Computed values

compound  system  functional  maximum substrate atom displacement at the moment of TiH escape [Å]
initially clean TiN(100) with 2.8 H atoms added per nm²  recoil ejection of TiH from the surface, recoil: 8.873 eV to whole TiH, direction: outward normal, Ti-N bonds to surface: 5, depth of group's Ti below highest atom: 1.74 Å, cell: 0.71 nm², temperature: 0 K, one trajectory  r2SCAN molecular dynamics  0.19